Calculated properties

WC gives trigonal Ga₃N₂As (space group P3m1, #156) a calculated electronic band gap of 0.00 eV.